Relaxed structures from a DFT study of the In vacancy at the In core of the perfect 60° dislocation in InP (F-43m)

They can include metastable forms and reference structures, such as a clean host or a free molecule. Learned potentials proposed many of the starting structures, and made any amorphous part.

The defect in the dipole's cell (In287P288, charge +3, net moment 2 μB), relaxed in r2SCAN:
575
Lattice="19.6787 -20.5315 -0.9592 23.5939 20.5315 0.4259 0 0 16.707" pbc="T T T"
P 25.899 -0.381 -0.319
In 19.064 -2.969 -0.059
In 26.396 -2.904 -0.085
P 16.712 -3.874 0.047
P 23.988 -3.796 -0.05
P 21.732 -7.225 0.129
P 29.089 -7.173 0.14
In 24.138 -6.363 0.091
P 31.6 -3.576 0.05
P 21.494 -17.514 0.211
In 23.949 -16.636 0.201
P 24.12 -14.072 0.226
In 26.565 -13.242 0.236
P 26.633 -10.654 0.198
In 21.776 -9.789 0.202
In 29.066 -9.794 0.229
In 16.899 -6.426 0.21
In 31.528 -6.267 0.181
P 11.465 -0.681 0.227
In 16.774 -16.671 0.274
P 16.928 -14.121 0.339
In 19.325 -13.223 0.264
P 19.376 -10.665 0.263
In 14.582 -9.913 0.39
P 14.551 -7.372 0.389
In 12.078 -3.136 0.433
In 34.204 -2.939 0.42
P 12.195 -10.796 0.534
In 9.821 -6.64 0.643
P 42.133 -0.452 0.589
P 34.92 -0.429 0.633
In 37.452 0.443 0.6
P 7.405 -7.332 0.764
P 9.811 -4.144 0.803
P 37.955 2.961 0.778
In 5.333 -2.928 0.914
In 33.228 3.801 0.917
In 35.741 7.199 0.89
P 33.32 6.363 1.008
P 6.009 -0.435 1.115
In 8.499 0.415 1.103
In 1.316 0.485 1.103
In 31.006 10.681 1.11
P 30.782 2.847 1.209
P 9.194 2.904 1.192
In 28.632 7.384 1.193
P 28.604 9.903 1.216
In 11.775 3.63 1.297
In 26.408 3.961 1.338
P 11.762 6.267 1.272
P 26.275 6.491 1.302
In 14.183 7.218 1.328
P 14.205 9.828 1.261
P 21.477 9.828 1.343
In 16.644 10.673 1.328
In 23.87 10.716 1.308
P 16.728 13.257 1.329
P 23.94 13.271 1.345
In 26.332 14.165 1.296
P 30.072 0.71 1.448
P 19.109 6.402 1.385
In 21.512 7.268 1.368
In 19.174 14.098 1.37
P 19.405 16.662 1.434
P 26.527 16.717 1.387
In 21.861 17.559 1.437
P 16.86 2.968 1.459
P 24.093 2.983 1.459
In 19.272 3.841 1.475
P 14.94 -0.527 1.555
In 17.304 0.426 1.647
P 22.208 -0.432 1.725
In 24.58 0.461 1.708
P 20.308 -3.826 2.045
In 22.694 -2.954 2.006
P 27.784 -3.67 2.072
In 15.524 -3 2.127
P 25.409 -7.18 2.195
In 20.498 -6.38 2.208
In 27.836 -6.321 2.215
In 30.32 -3.262 2.203
In 20.329 -16.635 2.303
P 20.509 -14.076 2.345
In 22.926 -13.199 2.312
P 30.27 -10.716 2.327
P 22.998 -10.628 2.291
In 25.421 -9.772 2.277
P 18.116 -7.261 2.296
P 32.734 -7.173 2.31
P 17.907 -17.557 2.35
In 15.769 -13.244 2.431
In 18.175 -9.813 2.351
P 15.794 -10.706 2.469
In 13.374 -6.544 2.488
In 35.21 -6.407 2.458
P 13.259 -4.018 2.478
P 35.408 -3.824 2.506
In 11.037 -9.935 2.636
In 37.923 -2.992 2.567
P 11.015 -7.422 2.71
P 38.523 -0.472 2.7
In 40.993 0.447 2.674
In 34.385 0.715 2.787
In 6.267 -6.455 2.868
In 8.732 -3.23 2.905
In 36.884 3.921 2.867
P 6.335 -3.915 2.986
P 34.439 3.181 3.034
P 36.964 6.439 2.964
In 32.237 7.349 3.097
P 9.436 -0.75 3.229
P 2.447 -0.411 3.189
In 4.909 0.488 3.214
P 5.459 3.013 3.248
In 29.835 4.082 3.246
P 32.211 9.863 3.172
In 7.965 3.809 3.277
P 8.09 6.39 3.287
P 29.843 6.58 3.264
In 10.551 7.198 3.344
In 13.003 10.734 3.337
In 27.426 10.741 3.317
P 13.134 2.917 3.435
P 15.45 6.394 3.434
In 25.087 7.318 3.405
P 17.859 9.822 3.423
P 25.047 9.863 3.394
In 20.279 10.678 3.434
P 27.462 13.277 3.374
In 22.776 14.131 3.443
In 13.693 0.42 3.549
In 28.338 0.715 3.493
P 27.542 3.139 3.47
In 15.584 3.824 3.519
In 22.893 3.866 3.535
P 22.718 6.416 3.462
In 17.879 7.251 3.465
P 20.363 13.243 3.455
P 23.007 16.687 3.519
In 25.426 17.605 3.493
P 20.515 2.982 3.581
P 18.568 -0.441 3.775
P 25.994 -0.36 3.752
In 20.948 0.446 3.776
P 11.477 -0.855 3.882
P 23.999 -3.782 4.112
In 19.082 -2.957 4.116
In 26.411 -2.886 4.139
P 16.736 -3.867 4.222
P 21.737 -7.217 4.3
P 29.091 -7.182 4.325
In 24.144 -6.351 4.273
P 21.49 -17.513 4.384
In 16.768 -16.67 4.441
In 23.945 -16.633 4.375
P 24.118 -14.07 4.399
In 19.323 -13.219 4.436
In 26.563 -13.242 4.407
P 19.376 -10.66 4.434
P 26.632 -10.655 4.372
In 21.778 -9.783 4.376
In 29.066 -9.801 4.4
In 16.916 -6.414 4.385
In 31.54 -6.317 4.416
P 31.64 -3.655 4.375
P 16.926 -14.119 4.507
In 14.62 -9.863 4.573
P 14.565 -7.331 4.576
In 12.048 -3.253 4.585
In 34.247 -2.94 4.598
P 12.237 -10.714 4.713
In 9.812 -6.655 4.816
P 42.122 -0.449 4.753
In 37.463 0.443 4.821
P 7.397 -7.345 4.935
P 34.928 -0.431 4.913
P 37.946 2.967 4.943
P 9.759 -4.156 4.976
In 5.356 -2.927 5.104
In 35.837 7.301 5.08
In 33.374 4.08 5.2
P 33.419 6.579 5.186
P 6.065 -0.433 5.298
In 1.3 0.487 5.271
P 31.036 3.194 5.297
In 31.006 10.666 5.279
In 8.577 0.406 5.36
P 9.211 2.909 5.371
In 28.637 7.369 5.372
P 14.204 9.83 5.444
P 28.603 9.891 5.391
In 11.787 3.66 5.506
P 11.762 6.283 5.453
P 26.281 6.475 5.496
In 14.188 7.221 5.511
In 21.511 7.268 5.55
P 21.477 9.828 5.523
In 16.644 10.673 5.508
In 23.87 10.719 5.49
P 16.728 13.256 5.511
P 23.944 13.274 5.525
In 19.174 14.098 5.545
In 26.337 14.169 5.477
P 16.858 2.97 5.636
P 24.084 2.977 5.641
In 26.398 3.942 5.577
P 19.108 6.401 5.564
P 19.403 16.663 5.614
P 26.543 16.721 5.569
In 21.857 17.561 5.613
P 14.914 -0.527 5.714
In 19.271 3.841 5.65
P 29.327 -0.414 5.765
In 17.285 0.425 5.814
In 24.627 0.46 5.803
P 22.239 -0.43 5.872
P 20.312 -3.823 6.221
In 22.699 -2.957 6.175
P 27.694 -3.79 6.252
In 15.514 -3.007 6.28
In 30.114 -2.861 6.322
In 31.377 0.876 6.259
P 25.378 -7.226 6.371
In 20.505 -6.377 6.383
In 27.799 -6.369 6.398
P 17.901 -17.553 6.521
In 20.324 -16.639 6.476
P 20.501 -14.082 6.518
In 22.918 -13.212 6.488
P 30.267 -10.714 6.506
P 22.982 -10.647 6.466
In 18.191 -9.804 6.53
In 25.403 -9.802 6.454
P 18.123 -7.253 6.474
P 32.748 -7.19 6.523
In 15.798 -13.232 6.614
P 15.813 -10.695 6.646
In 35.216 -6.4 6.642
In 13.369 -6.509 6.673
P 13.238 -3.979 6.671
P 35.406 -3.82 6.704
In 11.043 -9.916 6.818
In 37.919 -2.999 6.753
P 11.016 -7.404 6.888
P 38.554 -0.486 6.886
In 41.011 0.448 6.853
In 6.28 -6.447 7.044
In 8.771 -3.184 7.108
In 33.995 0.713 7.062
In 36.933 3.936 7.065
P 37.002 6.457 7.149
P 6.373 -3.904 7.171
P 34.542 3.178 7.221
P 2.441 -0.41 7.35
In 32.239 7.383 7.296
In 4.9 0.488 7.372
P 5.457 3.013 7.419
In 29.889 4.077 7.395
P 29.847 6.581 7.447
P 32.211 9.894 7.358
P 9.573 -0.745 7.459
In 7.964 3.816 7.451
P 8.087 6.394 7.461
In 10.549 7.203 7.528
In 13.004 10.724 7.528
In 27.433 10.742 7.493
P 13.141 2.865 7.605
P 27.628 3.018 7.62
P 15.447 6.383 7.614
P 22.722 6.409 7.638
In 17.873 7.245 7.643
In 25.09 7.319 7.586
P 17.857 9.817 7.601
P 25.052 9.864 7.573
In 20.276 10.679 7.611
P 20.36 13.244 7.632
P 27.474 13.28 7.551
In 22.772 14.134 7.618
In 13.622 0.312 7.724
In 15.567 3.806 7.696
In 22.883 3.855 7.719
P 23.003 16.69 7.693
In 25.42 17.606 7.664
In 28.08 0.496 7.846
P 20.507 2.975 7.757
P 18.566 -0.442 7.935
In 20.956 0.439 7.927
P 25.765 -0.464 7.975
P 23.942 -3.835 8.294
In 19.07 -2.96 8.286
In 26.35 -2.975 8.3
In 24.12 -6.395 8.449
P 16.717 -3.857 8.396
P 26.632 -10.661 8.549
P 21.715 -7.241 8.479
P 29.089 -7.182 8.5
P 31.58 -3.562 8.452
P 21.49 -17.512 8.559
In 16.787 -16.67 8.629
In 23.946 -16.638 8.551
P 24.117 -14.074 8.576
In 19.329 -13.225 8.617
In 26.563 -13.246 8.586
P 19.373 -10.669 8.615
In 21.772 -9.801 8.555
In 29.066 -9.795 8.58
In 16.916 -6.404 8.561
In 31.512 -6.221 8.56
P 11.466 -0.676 8.58
P 16.937 -14.119 8.692
In 14.626 -9.863 8.744
P 14.568 -7.331 8.742
In 12.079 -3.131 8.786
In 34.199 -2.891 8.772
P 12.241 -10.707 8.89
P 42.142 -0.449 8.931
In 9.822 -6.636 8.997
In 37.462 0.447 8.981
P 7.405 -7.329 9.118
P 34.995 -0.416 9.058
P 37.981 2.965 9.136
P 9.812 -4.14 9.157
In 5.337 -2.932 9.268
In 33.424 4.081 9.332
In 35.844 7.308 9.252
In 1.32 0.486 9.45
P 33.427 6.584 9.368
P 6.009 -0.437 9.468
In 8.5 0.413 9.457
P 9.193 2.903 9.546
P 31.068 3.209 9.467
In 28.637 7.372 9.548
In 31.005 10.683 9.465
P 11.76 6.264 9.627
P 14.206 9.822 9.63
P 28.605 9.894 9.57
In 11.774 3.628 9.651
In 26.434 3.89 9.697
P 19.107 6.399 9.739
P 26.292 6.437 9.654
In 14.181 7.213 9.687
In 21.509 7.266 9.722
P 21.477 9.827 9.697
In 16.643 10.671 9.686
In 23.867 10.725 9.662
P 16.731 13.253 9.691
P 23.94 13.278 9.7
In 19.175 14.098 9.726
In 26.336 14.163 9.652
P 26.53 16.716 9.742
P 16.857 2.965 9.812
P 24.094 2.972 9.812
In 19.266 3.837 9.828
P 19.408 16.661 9.795
In 21.861 17.563 9.792
P 14.948 -0.524 9.907
P 29.312 -0.412 10.008
In 17.317 0.424 9.998
In 24.525 0.442 10.032
P 22.163 -0.455 10.068
P 20.286 -3.839 10.397
P 27.683 -3.795 10.421
In 22.67 -2.978 10.355
In 31.404 0.867 10.363
P 25.372 -7.235 10.549
In 15.529 -2.996 10.482
In 30.117 -2.873 10.467
P 22.98 -10.653 10.646
In 25.402 -9.809 10.631
P 18.111 -7.263 10.649
In 20.492 -6.391 10.562
In 27.792 -6.371 10.568
P 17.914 -17.557 10.709
In 20.331 -16.64 10.659
P 20.503 -14.085 10.702
In 22.92 -13.216 10.667
P 30.267 -10.716 10.681
In 18.183 -9.813 10.707
P 32.727 -7.157 10.668
In 15.791 -13.236 10.791
P 15.805 -10.698 10.824
In 13.377 -6.533 10.845
In 35.201 -6.393 10.809
P 13.261 -4.008 10.834
P 35.394 -3.817 10.856
In 37.908 -2.989 10.922
In 11.041 -9.919 10.996
P 38.575 -0.484 11.045
In 41.019 0.446 11.025
P 11.016 -7.408 11.067
In 6.269 -6.46 11.226
In 34.028 0.677 11.187
In 36.919 3.924 11.237
P 6.337 -3.918 11.342
In 8.734 -3.231 11.261
P 36.998 6.448 11.322
P 34.529 3.16 11.39
P 2.445 -0.408 11.542
In 32.239 7.379 11.473
P 32.209 9.891 11.538
P 9.44 -0.751 11.585
In 4.908 0.488 11.566
P 5.456 3.013 11.6
In 7.963 3.808 11.63
In 29.893 4.068 11.572
P 8.088 6.389 11.64
P 29.847 6.574 11.621
In 10.549 7.199 11.697
In 25.088 7.317 11.731
P 25.049 9.861 11.738
In 27.432 10.73 11.675
In 12.995 10.75 11.694
P 27.466 13.269 11.73
P 13.133 2.913 11.79
P 27.624 3.023 11.785
P 15.45 6.389 11.791
P 22.72 6.408 11.81
In 17.878 7.248 11.82
P 17.859 9.82 11.779
In 20.279 10.679 11.787
P 20.363 13.244 11.81
In 22.774 14.136 11.797
In 25.426 17.608 11.846
In 13.696 0.416 11.902
P 20.507 2.972 11.933
In 15.583 3.819 11.875
In 22.881 3.854 11.885
P 23.007 16.692 11.874
P 18.569 -0.446 12.136
In 20.952 0.438 12.142
In 28.059 0.507 12.065
P 11.478 -0.853 12.25
P 25.747 -0.462 12.162
P 23.931 -3.839 12.471
In 19.08 -2.964 12.475
In 26.337 -2.974 12.46
In 24.115 -6.399 12.623
P 16.733 -3.871 12.58
P 31.574 -3.555 12.625
P 21.492 -17.514 12.742
In 23.946 -16.635 12.731
P 26.633 -10.66 12.727
In 21.766 -9.806 12.732
P 21.709 -7.245 12.657
P 29.088 -7.184 12.671
In 16.915 -6.419 12.741
In 31.509 -6.214 12.725
In 16.777 -16.674 12.806
P 24.119 -14.073 12.755
In 19.322 -13.229 12.796
In 26.564 -13.244 12.763
P 19.366 -10.672 12.794
In 29.067 -9.796 12.754
P 16.927 -14.124 12.872
In 14.619 -9.866 12.924
P 14.563 -7.334 12.93
In 12.049 -3.254 12.945
In 34.203 -2.904 12.93
P 12.237 -10.718 13.067
P 42.127 -0.449 13.116
In 37.482 0.439 13.135
In 9.812 -6.656 13.176
P 35.032 -0.445 13.194
P 7.397 -7.347 13.298
P 9.759 -4.156 13.334
P 37.968 2.96 13.315
In 35.835 7.297 13.421
In 5.356 -2.926 13.457
In 33.393 4.065 13.488
P 33.419 6.569 13.545
In 1.302 0.487 13.63
In 31.004 10.664 13.648
P 6.063 -0.431 13.653
In 8.575 0.405 13.715
P 9.209 2.909 13.726
P 31.029 3.222 13.675
In 28.643 7.348 13.73
In 26.397 3.951 13.816
P 11.761 6.284 13.807
P 26.276 6.48 13.816
P 14.204 9.834 13.793
P 28.606 9.875 13.752
In 23.87 10.718 13.835
In 26.338 14.169 13.829
In 11.786 3.661 13.86
P 19.109 6.397 13.916
In 14.186 7.224 13.864
In 21.511 7.266 13.896
P 21.478 9.826 13.873
In 16.643 10.678 13.86
P 16.726 13.261 13.859
P 23.944 13.274 13.876
In 19.171 14.1 13.898
P 26.543 16.721 13.922
P 16.858 2.964 13.992
P 24.087 2.974 13.982
In 19.27 3.836 14.007
P 19.398 16.664 13.965
In 21.852 17.563 13.967
P 14.913 -0.533 14.071
P 29.256 -0.396 14.217
In 17.285 0.419 14.173
P 22.214 -0.437 14.27
In 24.592 0.458 14.256
In 22.69 -2.964 14.543
In 31.381 0.836 14.451
P 20.304 -3.833 14.585
P 27.674 -3.803 14.583
In 15.512 -3.015 14.638
In 30.081 -2.851 14.607
P 25.371 -7.233 14.724
In 20.497 -6.387 14.742
In 27.791 -6.377 14.736
In 20.328 -16.642 14.837
In 22.919 -13.215 14.845
P 22.98 -10.651 14.823
In 25.401 -9.807 14.807
P 18.114 -7.264 14.832
P 32.739 -7.164 14.824
P 17.907 -17.558 14.887
P 20.502 -14.086 14.878
P 30.267 -10.708 14.86
In 18.177 -9.816 14.888
In 15.773 -13.248 14.97
P 15.798 -10.711 15.001
In 13.366 -6.522 15.03
In 35.211 -6.39 14.986
P 13.237 -3.99 15.029
P 35.391 -3.81 15.034
In 37.908 -2.996 15.099
In 11.037 -9.933 15.174
P 11.013 -7.42 15.245
P 38.552 -0.486 15.231
In 41.009 0.445 15.215
In 33.983 0.643 15.255
In 6.277 -6.444 15.402
In 36.891 3.914 15.412
P 6.371 -3.902 15.526
In 8.768 -3.183 15.464
P 34.499 3.107 15.539
P 36.972 6.434 15.501
P 2.439 -0.41 15.71
In 4.898 0.49 15.728
In 32.235 7.349 15.658
P 32.209 9.863 15.721
P 9.572 -0.746 15.814
P 5.459 3.014 15.776
In 7.965 3.818 15.807
In 29.846 4.044 15.803
P 8.089 6.397 15.818
P 29.845 6.552 15.819
In 27.431 10.742 15.843
P 27.533 3.125 15.919
In 10.55 7.207 15.883
In 25.086 7.32 15.917
P 25.05 9.865 15.917
In 13 10.742 15.867
P 27.472 13.281 15.904
P 13.141 2.865 15.958
In 15.567 3.806 16.049
P 15.448 6.383 15.965
P 22.719 6.411 15.987
In 17.875 7.246 15.995
P 17.858 9.819 15.952
In 20.278 10.678 15.962
P 20.359 13.244 15.983
In 22.772 14.13 15.971
P 23.002 16.687 16.045
In 25.418 17.606 16.016
In 13.62 0.311 16.078
P 20.513 2.976 16.112
In 22.892 3.858 16.064
P 18.557 -0.449 16.303
In 20.942 0.44 16.312
In 28.195 0.707 16.323
